## TiTc2Al (Fm-3m)
DFT (r2SCAN) results
modulus of rigidity: 64 GPa
Young modulus: 175 GPa

## (0001)-oriented Mo3N3H surface (P-3m1)
DFT (r2SCAN) results
E_vac − EF: 4.7 eV

## InZrF7 (P21/c)
DFT (r2SCAN) results
enthalpy of formation: -3.5 eV per atom

## Ni21Sn2B6 (Fm-3m), (111) surface, slab: large
DFT (r2SCAN) results
r2SCAN-calculated adsorption energy E_ads for H2O: -0.70 eV
adsorption energy of H2O relative to that of NH3 at the r²SCAN level: 0.37 eV